LC-ωPBE-D3(BJ)/SMD//B3LYP-D4 run on solution-phase reaction H2O + B(OH)2(NHSiH3) → SiH3(NH2) + B(OH)3 (solvent: water), undissociated molecules at 1 mol/L in pure water, no explicit solvent (remark: checked against only a few measurements) finished: G(products) − G(reactants) at 25 °C = -24.4 kJ mol⁻¹
LC-ωPBE-D3(BJ)/SMD//B3LYP-D4 run on solution-phase reaction SiF2(GeH3)2 + H2O → SiF2(OH)(GeH3) + GeH4 (solvent: water), undissociated molecules at 1 mol/L in pure water, no explicit solvent (remark: checked against only a few measurements) finished: G(products) − G(reactants) at 25 °C = -105.5 kJ mol⁻¹
PBE0-D3(BJ)/SMD//B3LYP-D4 run on the aqueous reaction H2O2 + H14OSi9 (SMILES O[Si]12[SiH2][SiH]3[SiH2][SiH]([SiH2][SiH]1[SiH2]3)[SiH2]2) → H2O + H14O2Si9 (SMILES O[Si]12O[SiH2][SiH]3[SiH2][SiH]([SiH2][SiH]1[SiH2]3)[SiH2]2), undissociated molecules at 1 mol/L in pure water, no explicit solvent (remark: checked against only a few measurements) finished: G(products) − G(reactants) at 25 °C = -481.7 kJ mol⁻¹
ωB97M-V/SMD//B3LYP-D4 run on reaction H2O + Ta(O)(OH)2(OTa(O)(OH)2) → 2 Ta(O)(OH)3 in aqueous solution, undissociated molecules at 1 mol/L in pure water, no explicit solvent (remark: checked against only a few measurements) finished: G(products) − G(reactants) at 25 °C = 5.1 kJ mol⁻¹, electronic energy of reaction = 28.0 kJ mol⁻¹